{"compound": "NbTl/a-HfSiO4 gate stack", "method": "r2SCAN with HSE06 band edges", "remark": "a learned potential made the glass; doubtful", "φBp [eV]": 4.554}
{"compound": "Co2FeAl(111)/La2O2S(0001)", "method": "r2SCAN+rVV10", "remark": "this method failed a lab check: work of separation", "separation work [J/m^2]": 2.33}
{"compound": "P63/mmc Ti2AlC(0001) on I41/amd SrCu2O2(100)", "method": "r2SCAN+rVV10", "remark": "this method failed a lab check: work of separation", "separation work [J/m^2]": 3.61}
{"compound": "CoAl(110)/ZrO2-ended cubic perovskite-structured BaZrO3(001)", "method": "r2SCAN+rVV10", "remark": "this method failed a lab check: a work of adhesion's change between two substrates", "ideal work of separation (W_sep) [J/m^2]": 1.24, "W_adh (upper limit 2 × metal surface energy) [J/m^2]": 1.24, "equilibrium contact angle [deg]": 122}
{"compound": "Si3Ge(210) [diamond structure (310)]/AlO2H(100)", "method": "r2SCAN+rVV10", "separation work [J/m^2]": 0.67, "minimum atom–atom distance between film and substrate [angstrom]": 1.74, "interfacial dipole energy [eV]": 1.41}
{"compound": "KDyS2(0001)/SrMg2N2(0001)", "method": "r2SCAN+rVV10", "separation work [J/m^2]": 0.18, "minimum atom–atom distance between film and substrate [angstrom]": 3.02, "interfacial dipole energy [eV]": -0.76}
{"compound": "largely disordered AuBa/a-HfO2 gate stack", "method": "DFT-r2SCAN", "remark": "a learned potential made the glass", "Φm of the separated electrode [eV]": 2.415, "work of adhesion Wad for rigid separation [J/m^2]": 2.190}
{"compound": "junction between BiScO3 and PbZrxSn1−xO3 (x = 0.25), strained to KTaO3 (001)", "method": "a dielectric-dependent hybrid+SOC", "remark": "this method failed a lab check: barrier for electrons", "Ec(second layer) - Ec(first layer) [eV]": -0.550}